DFT results

| Crystal | Space group | Case | Theory | Remark | Result |
|---|---|---|---|---|---|
| Cd6Sn2S4Te3Se | Fmm2 | - | DFT (r2SCAN) | - | density of states within about 0.4 eV of the Fermi energy 0.130 states/eV per atom |
| TiHfS2Se2 | C2/m, No. 12 | sulfur-site phosphorus, 1/12 substitution | r²SCAN+D3(BJ) | - | unit cell dimension a 13.34 Å; unit-cell edge length b 3.587 Å; c 6.216 Å; mean distance between the dopant and its 3 nearest neighbours 2.491 Å; per-atom volume change ΔV/V0 -1.110 % |
| Ru6NiAl7 | R-3 | Zn substituting for Al (next to 1 Ni and 7 Ru), 1 in 14 | hybrid DFT (HSE06) | - | energy of substitution 2.0 eV |
| Al3CuRuCo | I4/mmm, No. 139 | - | DFT (r2SCAN) | - | formation energy -0.5 eV atom⁻¹ |
| W3MoN4 | Pmn21 | (110) surface, 8.1 Å film | r²SCAN+rVV10 | - | density of states within about 0.2 eV of the Fermi energy 0.643 states/eV per atom |
| Zn4Ag3Co | P4/mmm, No. 123 | - | MACE-MPA-0 (machine-learned potential) | - | C44 49.76 GPa; Poisson's ratio (Hill) 0.350; longitudinal sound velocity vl (polycrystalline) 3.850 km s⁻¹; S-wave velocity of the polycrystalline material 1.851 km s⁻¹; ΘD (elastic) 251.0 K |
| CrCoP2(001) slab | P21/m, No. 11 | slab thickness = 5.8 Å | DFT (LDA) | doubtful: it includes the strain energy of another functional's geometry | E_surf 2.6 J/m² |
| Bi2GaIn6(100) slab | C2/m, No. 12 | slab thickness = 9.2 Å | HISS | - | work function 4.1 eV |
| AlIn3As4 | R-3m, No. 166 | neutral aluminum-on-arsenic antisite defect (next to 6 In), 32-atom cell, chemical potentials of the pure elements | hybrid DFT (HSE06) | doubtful: it includes the strain energy of another functional's geometry | E_f 0.7 eV |
| Mo2Ti2CN3 | P3m1, No. 156 | - | DFT-PBEsol | - | density of states within about 0.4 eV of the Fermi energy 0.436 states/eV per atom; spin polarization near EF 0.10 %; highest spin magnetic moment among all atomic sites 0.021 μ_B |
| Zn4Au3Ba2Ge | P-4m2, No. 115 | neutral zinc vacancy (site 2 of 3), 30-atom cell, chemical potentials of the pure elements | r²SCAN+SOC | doubtful: it includes the strain energy of another functional's geometry | E_f 0.7 eV |
| MoW2NbS8 | P1, No. 1 | tungsten-site bismuth (site 1 of 2), 1/6 substitution | r²SCAN+D3(BJ) | - | unit cell dimension a 3.279 Å; unit-cell edge length b 7.150 Å; c 9.760 Å; mean distance between the dopant and its 6 nearest neighbours 2.685 Å; per-atom volume change ΔV/V0 4.466 % |